| compound | symmetry | system | method | remark | result |
|---|---|---|---|---|---|
| Ti2Fe2RhPtAl2 | P-4m2 | Ru substituting for Rh, 1 in 4 | HSE06 | doubtful | density of states within about 0.4 eV of the Fermi energy 0.143 states/eV per atom; spin polarization near E$_{F}$ 87.07 %; net spin magnetisation per cell 3 μB |
| Ti6VSb2 | P-62m | neutral Sb-on-Ti antisite (13-fold site), 27-atom cell | HSE06 | - | density of states within about 0.4 eV of the Fermi energy 0.678 states/eV per atom |
| Hf$_{2}$Zr$_{2}$Ti$_{3}$N$_{7}$ | R3m, no. 160 | - | rev-vdW-DF2 | - | density of states within about 0.4 eV of the Fermi energy 0.373 states/eV per atom |
| BaLa$_{5}$Sb$_{6}$ | C2/m, no. 12 | $\mathrm{Zr_{La}}$ defect (site 3 of 3), substituted fraction x = 1/15 | HSE03 | - | density of states within about 0.4 eV of the Fermi energy 0.322 states/eV per atom |
| In$_{5}$Al | Fmmm, no. 69 | $\mathrm{Ge_{Al}}$ defect, substituted fraction x = 1/4 | HSEsol | - | density of states within about 0.4 eV of the Fermi energy 0.382 states/eV per atom |
| Sr$_{2}$Ti$_{2}$AsSbOF$_{2}$ | I4mm, no. 107 | $\mathrm{Cl_{O}}$ defect, substituted fraction x = 1/4 | HSE06 | - | density of states within about 0.4 eV of the Fermi energy 0.209 states/eV per atom |
| ordered Sn$_{0.5}$Si$_{2.5}$Ge$_{2}$C | P1, no. 1 | $\mathrm{Sn_{Si}}^{0}$ defect (site 5 of 5), 24-atom supercell | HSE06 | doubtful: the cells may differ in a second way, such as a distortion that only some of them made, so their differences needn't come from the stated change | density of states within about 0.4 eV of the Fermi energy 0.172 states/eV per atom |
| IrGa$_{4}$Al | I4/mcm, no. 140 | $\mathrm{Ag_{Ir}}$ defect, 25% Ag doping | rev-vdW-DF2 | doubtful: the k-mesh, or the interpolation on it, may be too coarse | density of states within about 0.4 eV of the Fermi energy 0.327 states/eV per atom |
| Pt2Ag | P21/m | - | PBEsol | - | density of states within about 0.4 eV of the Fermi energy 0.989 states/eV per atom |
| BaLaTe$_{2}$ | P6$_{3}$/mmc, no. 194 | - | vdW-DF2 | - | density of states within about 0.4 eV of the Fermi energy 0.662 states/eV per atom |
| YB$_{2}$C$_{2}$ | I4/mcm, no. 140 | $\mathrm{Ta_{Y}}$ defect, substituted fraction x = 1/8 | WC | - | density of states within about 0.4 eV of the Fermi energy 0.168 states/eV per atom |
| ordered Sc$_{2}$P$_{0.5}$As$_{0.5}$Bi | P2/m, no. 10 | $\mathrm{Bi_{P}}^{0}$ defect, 32-atom supercell | r2SCAN+SOC | - | density of states within about 0.4 eV of the Fermi energy 0.282 states/eV per atom |
| In$_{2}$AlN$_{2}$As | Imm2, no. 44 | $\mathrm{F_{i}}^{0}$ defect, 30-atom supercell | LDA | - | density of states within about 0.4 eV of the Fermi energy 0.088 states/eV per atom |
| MgPtPdAg | Pmmm | neutral Ag-on-Pt antisite, 32-atom cell | r2SCAN-L | - | density of states within about 0.4 eV of the Fermi energy 0.346 states/eV per atom |
| Sr2CaInN | P4/mmm | Pb substituting for Sr, 1 in 16 | r2SCAN+SOC | - | density of states within about 0.4 eV of the Fermi energy 0.727 states/eV per atom |
| Ba$_{2}$CuN$_{2}$ | I4/mmm, no. 139 | $\mathrm{V_{Cu}}^{0}$ defect, 25-atom supercell | HISS | - | density of states within about 0.4 eV of the Fermi energy 0.466 states/eV per atom |